{"formula": "PbO", "case": "sheet, on the lattice of SnO", "xc": "r2SCAN meta-GGA", "calculated band gap Eg [eV]": 3.6}